compound; space group; case; method; remark; result
orthorhombic Ir-Ni compound Ir2Ni; Pnma; -; GGA-PBEsol; -; V/N 13.0 A^3/atom
trigonal NbHf2S3Te3; P3m1; Bi-on-Te substitution (site 2 of 3), 1 out of 12; rev-vdW-DF2; -; DOS within ~0.4 eV of EF 0.448 states/eV per atom
CsRbSn4Br10; I422; -; r²SCAN; doubtful; electron effective mass 0.41 m_e
triclinic zinc mercury selenide (Zn5HgSe6); P1; -; rev-vdW-DF2; -; ΔEf -0.46 eV per atom
orthorhombic TiGeO4; Cmmm; Ga-on-Ge substitution, 1 out of 4; r²SCAN; -; "cell length a 6.414 angstrom; b lattice parameter 6.419 angstrom; unit-cell edge length c 2.913 angstrom; ⟨dNN⟩ (dopant site, 6-fold coordination) 1.970 angstrom; ΔV_atom/V_atom 1.119 %"
tetragonal Ca-Mg-Cu compound Ca2MgCu4; I4/mcm; Sc-on-Mg substitution, 1 out of 4; BEEF-vdW; -; DOS within ~0.4 eV of EF 0.544 states/eV per atom
V-Ru compound V2Ru; -; film, in (0001) orientation,, ~13 Å thick ({111} of the parent cubic lattice), outermost V replaced by Ta; GGA-PBEsol; -; "average distance from each atom to its closest neighbor 2.529 angstrom; vertical distance between the top and bottom atoms 12.46 angstrom; nearest-neighbour distance from a substitution site to the rest of the slab 2.554 angstrom"
ScCu2Si; Cmcm; -; HISS; -; DOS within ~0.2 eV of EF 0.272 states/eV per atom